First-principles data

Calculations on a surface Ru atom (bonded to H, 6 Al and 4 Ru, and to C and B of the adsorbate; 0.1 Å above the adsorbate-free surface's top heavy atom; one of 2 alike) beside intact adsorbed BMe3 on clean (110)-oriented RuAl surface (surface concentration Γ = 1.00 nm⁻²) with PBEsol ΔSCF on r²SCAN+rVV10 geometries (remark: its lab check passed, but had no case like this; its calibration, in a metal, may not carry over) yield a core-level Ru 3d5/2 binding energy (from the Fermi level, calibrated to one measured line) of 278.87 eV. With PBEsol ΔSCF on r²SCAN+rVV10 geometries, we obtain for a Ru atom (in a molecule with no bond to the surface; bonded to 10 C) of intact adsorbed (2,4-dimethylpentadienyl)(ethylcyclopentadienyl)ruthenium on amorphous SiO2 with 4.1 OH groups/nm² (surface concentration Γ = 0.69 nm⁻²) (remark: its lab check passed, but had no case like this; one small patch, and a learned potential made the glass; the surface is metastable, as it has a lower form; its calibration, in a metal, may not carry over; less sure for a transition metal in a compound) a core-level Ru 3d5/2 binding energy (from the vacuum level of the adsorbate-free surface, calibrated to one measured line) of 285.75 eV.